{"formula": "orthorhombic perovskite terbium scandate", "case": "at a temperature of 600 K", "xc": "DFT-r2SCAN", "lattice thermal conductivity within one 100 nm grain (a) [W/(m K)]": 1.7, "lattice thermal conductivity within one 100 nm grain (b) [W/(m K)]": 1.7, "lattice thermal conductivity within one 100 nm grain (c) [W/(m K)]": 1.7}
{"formula": "O6 Pt1 Sb1 Sr2", "sg": "C2/m", "case": "at a temperature of 600 K", "xc": "DFT-r2SCAN", "lattice thermal conductivity within one 100 nm grain (a) [W/(m K)]": 1.5, "lattice thermal conductivity within one 100 nm grain (b) [W/(m K)]": 2.4, "lattice thermal conductivity within one 100 nm grain (c) [W/(m K)]": 2.5}